DFT results

[r²SCAN] Ge7La3Ni2 (Cmmm, no. 65): shear modulus = 54.4 GPa, tensile modulus = 136 GPa, ν = 0.25, mass density = 7.17 g/cc, modulus of hydrostatic compression = 90.4 GPa, universal anisotropy = 0.10
[r²SCAN] Ag2CaSc (P4/mmm, no. 123): Sc 3d orbital occupancy per atom = 1.9, occupied Sc 3d band center relative to the Fermi level = -1.68 eV, Ag 4d orbital occupancy per atom = 9.8, occupied Ag 4d band center relative to the Fermi level = -5.21 eV